First-principles data

## gas-phase ion-pair formation e⁻ + TaF4(NHtBu) → TaF3(NHtBu)⁺ + F⁻ + e⁻
B2GP-PLYP-D3(BJ)//ωB97X-D3(BJ) results
remark: not checked against measurements
thermochemical onset at 0 K: 9.01 eV

## the gas-phase dissociative ionization e⁻ + Ru(O2CH) → Ru + O2CH⁺ (rearranged) + 2 e⁻
ωB97M-V//ωB97X-D3(BJ) results
remark: not checked against measurements; an atom's spin-orbit lowering may be too small
thermochemical onset at 0 K: 11.47 eV

## gas-phase reaction e + CoBr(CO)2 → Co(CO)2 + Br⁺ + 2e
PBE0-D3(BJ)//ωB97X-D3(BJ) results
remark: not checked against measurements; the double hybrid and the other functionals disagree
thermochemical onset at 0 K: 15.15 eV

## gas-phase reaction e + CuCl(PH3) → PH3⁺ + CuCl + 2e
CCSD(T)//ωB97X-D3(BJ) results
remark: not checked against measurements
thermochemical onset at 0 K: 11.66 eV

## dissociative electron ionisation of an isolated WCl2Br2 molecule into WCl2Br⁺, atomic bromine and 2 outgoing electrons
ωB97M-V//ωB97X-D3(BJ) results
remark: not checked against measurements; a ground state's spin is unsure
thermochemical onset at 0 K: 11.34 eV

## gas-phase ion-pair formation e⁻ + MgH(vinyl) → Mg(vinyl)⁺ + H⁻ + e⁻
r2SCAN-D4//ωB97X-D3(BJ) results
remark: not checked against measurements
thermochemical onset at 0 K: 8.95 eV

## the gas-phase dissociative ionization e⁻ + PO2Br → POBr⁺ + O + 2 e⁻
r2SCAN-D4//ωB97X-D3(BJ) results
remark: not checked against measurements
thermochemical onset at 0 K: 15.50 eV

## gas-phase reaction e + GaF(OH)2 → OH⁺ + GaF(OH) + 2e
B2GP-PLYP-D3(BJ)//ωB97X-D3(BJ) results
remark: not checked against measurements
thermochemical onset at 0 K: 17.23 eV

## dissociative electron ionisation of an isolated BF(NH2) molecule into B(NH2)⁺, atomic fluorine and 2 outgoing electrons
PBE0-D3(BJ)//ωB97X-D3(BJ) results
remark: not checked against measurements
thermochemical onset at 0 K: 14.54 eV

## gas-phase dissociative ionization e⁻ + SeCl(OMe) → Se(OMe) + Cl⁺ + 2 e⁻
r2SCAN-D4//ωB97X-D3(BJ) results
remark: not checked against measurements
thermochemical onset at 0 K: 15.72 eV

## the gas-phase dissociative ionization e⁻ + MeNHNH2 → NHMe + NH2⁺ + 2 e⁻, parent molecule: methylhydrazine
CCSD(T)//ωB97X-D3(BJ) results
thermochemical onset at 0 K: 13.78 eV

## the gas-phase dissociative electron attachment e⁻ + LuH3 → LuH2⁻ + H
ωB97M-V//ωB97X-D3(BJ) results
remark: not checked against measurements
thermochemical onset at 0 K: 2.21 eV

## dissociation of an isolated NbO(NH2)3 molecule into Nb(NH2)3 and O⁻ upon capture of a free electron
ωB97M-V//ωB97X-D3(BJ) results
remark: not checked against measurements; a structure keeps a stray imaginary mode
thermochemical onset at 0 K: 6.35 eV

## dissociative electron attachment to gas-phase TaF3Cl2 yielding TaF3Cl⁻ + Cl
PBE0-D3(BJ)//ωB97X-D3(BJ) results
remark: not checked against measurements
thermochemical onset at 0 K: 2.39 eV

## the gas-phase dissociative electron attachment e⁻ + Te(OH)(OMe) → Te(OMe) + OH⁻
r2SCAN-D4//ωB97X-D3(BJ) results
remark: not checked against measurements
thermochemical onset at 0 K: 1.15 eV

## gas-phase dissociative ionization e⁻ + SbMe2 → SbMe⁺ + CH3 + 2 e⁻
r2SCAN-D4//ωB97X-D3(BJ) results
remark: not checked against measurements
thermochemical onset at 0 K: 10.18 eV